Calculated properties

With r2SCAN+rVV10, we obtain for Y2MgCBr4 in #164 (temperature: 300) a highest directional κ_L at 300 K (r2SCAN+vdW) of 7.8 W/mK, a lattice contribution to the thermal conductivity at 300 K (directional average, single isotope per element, r2SCAN + BTE) of 5.48 W/mK and a phonon mean free path at 50% cumulative lattice thermal conductivity at 300 K (BTE, r2SCAN) of 23.4 nm.